* rhombohedral BiRuO3 in R3m: GGA-PBEsol net magnetization 0.03 μB/atom
* BaFe2HfO6 in R32: RPBE net magnetization 0.63 μB/atom
* cubic TiAl3N4 in P-43m: r²SCAN net magnetization 0.10 μB/atom
* A15 V3Ga in Pm-3n, +3.6% shear strain between [001] and [110]: GGA-PBE net magnetization 0.13 μB/atom